[transition-state theory on r2SCAN+rVV10] methylated amorphous SiO2 (a model of SiOCH), with 2.8 Si-CH3 and 1.4 OH per nm², reaction O-[C6H15Si]* + Ru(EtCp)2 → O-Ru(EtCp)* + [C6H15Si]EtCp (Ru(EtCp)2 = bis(ethylcyclopentadienyl)ruthenium) at a full inhibitor layer of butyl(dimethylamino)dimethylsilane (bound by SiMe2(nBu)(NMe2) + H* → SiC6H15* + C2H7N; 0.7 per nm²), 1.45 nm² cell, gas at 10 Pa (remark: not checked against measurements; a higher saddle may lie on the way; from a constrained structure, not a true saddle; one patch of a glass that a learned potential made; the slab may have a lower form; with estimated vibrations): log10 of the attempt frequency for reaction from the adsorbed state in s⁻¹ at 250 °C = 13.2, common logarithm of the forward reaction rate coefficient (per second, from the adsorbed state) at 250 °C = -22.4
[transition-state theory on r2SCAN+rVV10] β-Si3N4(0001) with 6.0 OH and 6.0 NH per nm², carrying the product of O-H* + Ru(tmm)(CO)3 → O-Ru(CO)3(tmm·H)*, reaction Ru(CO)3(tmm·H)* + H2 → RuH(CO)3* + tmm·H2, 1.50 nm² cell, gas at 10 Pa (remark: not checked against measurements; the slab has a lower form; with estimated vibrations): log10 of the attempt frequency for reaction from the adsorbed state in s⁻¹ at 250 °C = 10.6, common logarithm of the forward reaction rate coefficient (per second, from the adsorbed state) at 250 °C = -0.5
[transition-state theory on r2SCAN+rVV10] pristine Ru(0001), reaction HfCp(OMe)3 → Hf(C5H5)(OMe)2* + OMe* (HfCp(OMe)3 = (cyclopentadienyl)trimethoxohafnium), 1.01 nm² cell, gas at 10 Pa (remark: this method missed its lab check on sticking probabilities; with estimated vibrations): log10 of the attempt frequency for reaction from the adsorbed state in s⁻¹ at 250 °C = 13.6, common logarithm of the forward reaction rate coefficient (per second, from the adsorbed state) at 250 °C = 8.4
[transition-state theory on r2SCAN+rVV10] bare W(110), reaction [C5H14NSi]* + Hf(OtBu)4 → OtBu* + [C5H14NSi]Hf(OtBu)3* (Hf(OtBu)4 = tetrakis(tert-butoxo)hafnium) at a full inhibitor layer of (dimethylamino)trimethylsilane (bound by SiMe3(NMe2) → SiC5H14N* + ½ H2; 2.0 per nm²), 1.48 nm² cell, gas at 10 Pa (remark: not checked against measurements; from a constrained structure, not a true saddle; with estimated vibrations): log10 of the attempt frequency for reaction from the adsorbed state in s⁻¹ at 250 °C = 9.7, common logarithm of the forward reaction rate coefficient (per second, from the adsorbed state) at 250 °C = -17.4